Calculated properties

Compound	System	Theory	Remark	Conduction band minimum below the vacuum level [eV]
ordered Sc2Se0.5S2.5	free-standing 2D crystal	HSE06	doubtful	5.01